DFT results

Within r²SCAN, BaRh5Sb3 [Cmcm] is found to have a calculated band gap of 0.00 eV.
Within r2SCAN+rVV10, K2LiRhBr6 [P-3m1] is found to have an E_f of -1.36 eV atom⁻¹.
rock-salt calcium selenide was studied in an optimally tuned hybrid (PBE-based, with a spin-orbit correction), where its calculated band gap indirectness (E_dir − E_g) from the optimally tuned hybrid equals 1.12 eV.
Within r2SCAN+rVV10, VTiO₄ [Cm] is found to have an E_f of -2.99 eV atom⁻¹.
Within r²SCAN, Ni₇B₃ [P6₃mc] is found to have a net magnetic moment μ of 0.00 μB per atom.
Within HSE, NdIrP [I41md] (remark: 4f levels left out) is found to have a calculated band gap of 0.00 eV.
Within r2SCAN+rVV10, molybdenum difluoride dioxide (MoO₂F₂) [R3] is found to have a D_calc of 3.52 g/cm³, an energy above the lowest-energy combination of other phases of 45 meV per atom and an atomisation energy per atom of 5.10 eV atom⁻¹. In the lab, MoO2F2 (phase not stated) shows a density of 3.5 g/cm³.
CsZnAlTe3 [C2221] was studied in GGA-PBE, where its volume equals 39.0 Å3/atom.